Computed values

At the PET-OMat-S (machine-learned potential) level, HgGaTe2 [R-3m] shows a lowest optical phonon at the zone centre (negative if imaginary) of 32.23 cm⁻¹.
At the MACE-MPA-0+D3(BJ) (machine-learned potential) level, Pb2LaTaO6 [C2/m] shows a lowest optical phonon at the zone centre (negative if imaginary) of -34.68 cm⁻¹.
According to GGA-PBEsol, LaBi2O4Cl [P4/mmm] (+1.5% shear strain between [110] and [001]) has a lowest optical phonon at the zone centre (negative if imaginary) of 51.10 cm⁻¹.
At the LDA level, WC-type MoP (under uniaxial strain of -2.4% in the [0001] direction) shows a lowest optical phonon at the zone centre (negative if imaginary) of 421.8 cm⁻¹.
At the GFN1-xTB (tight binding) level, ordered Si0.5Ge0.5 [Pmma] (biaxially strained by -1% in the (010) plane) shows a lowest optical phonon at the zone centre (negative if imaginary) of 78.88 cm⁻¹.
In the lab, unstrained SiC (3C, F-43m) shows an electronic permittivity of 6.38 (298 K). In the lab, unstrained SiC (cubic, F-43m) shows a refractive index of 2.65 (at 589 nm). In the lab, unstrained SiC (phase not stated) shows a size of the birefringence of 0.043 (visible). According to GGA-PBEsol, 3C-SiC [F-43m] (under uniaxial strain of -2.4% in the [001] direction) has a lowest optical phonon at the zone centre (negative if imaginary) of 790.6 cm⁻¹, a mean electronic relative permittivity of 7.053, a long-wavelength refractive index (mean over directions) of 2.656 and a birefringence (extraordinary less ordinary index) of -0.021.
According to GFN1-xTB (tight binding), NbW3Se8 [Imm2] has a lowest optical phonon at the zone centre (negative if imaginary) of 20.57 cm⁻¹.
At the PET-OMat-S (machine-learned potential) level, YLuAl2O6 [I-42m] (P = 20 GPa) shows a lowest optical phonon at the zone centre (negative if imaginary) of -185.4 cm⁻¹.